Simulation summary

Within HSE06, ordered Rb0.2Li0.8Cl (I-4, no. 82) is found to have a net spin moment of 0.00 μB per atom.

Within PBEsol+U+V (U and V by linear response), spinel Fe2CoO4 (Fd-3m, no. 227) (element: Fe) is found to have a maximum atomic moment m_max within PBEsol+U+V of 3.96 μ_B.

Within HSE06, AlTlSe2 (I4/mcm, no. 140) is found to have a ΔE_f of -0.85 eV per atom.

Within HSE06, Er2Ba3O6 (C2/m, no. 12) (remark: 4f levels left out) is found to have a calculated min. direct gap of 4.32 eV.